DFT results

Cr1 Ru1 Sb2 [Pmc21], spins up-up-down-down; AM05 (remark: doubtful); energy relative to the ferromagnetically initialized state: 75.26 meV per Cr atom